First-principles data

DFT (PBE) run on Pd₂GeSi (Pmc2₁) finished: formation energy from the elements = -0.48 eV per atom
DFT-LDA run on GaScAs2 (R3m) (remark: doubtful: it includes the strain energy of another functional's geometry) finished: formation energy from the elements = -0.47 eV per atom
PET-MAD-S 1.6 (machine-learned potential) run on Cd₃HgSeSTe₂ (P3m1), superlattice, 1/1 stacking finished: formation energy from the elements = -0.55 eV per atom
DFT (PBE) run on Cd3SSeTe (Cm) finished: formation energy from the elements = -0.55 eV per atom